* Zn2SnO4 (P4122) doped with 3.1×10^21 cm^-3 Mo on Zn sites (12.5% substitution), periodic array of neutral dopants, site beside 6 O, at the undoped r2SCAN lattice, no spin-orbit coupling: LAK on r2SCAN geometries (remark: not checked against measurements; the valence band edge is ill-defined) computed first moment of the majority-spin Mo d-derived in-gap band, measured from the VBM 1.68 eV, computed lower band edge of the majority-channel Mo d gap level with respect to the VBM 1.31 eV, computed maximum energy of the majority-spin Mo d-derived gap states above the VBM 1.89 eV, occupancy of the majority-spin Mo d-like gap state 100 %, Mo character of the majority spin in-gap Mo d level 78 %